Computed values

self-trapped-hole peroxide state (q = +2) in low-density amorphous InGaZnO4 (ρ = 5.53 g/cm³), on atoms within a few Å of an O site at the top of the valence band, originally bonded to Ga at 1.95 Å, Zn at 1.97 Å, Zn at 2.04 Å, Zn at 2.08 Å | DD-PBE0 (remark: a learned potential made the glass; not checked against measurements, and a related check on crystals missed; one site in one model) | transition level (+2/0) below Ec 2.02 eV | transition level (+2/0) above Ev 1.47 eV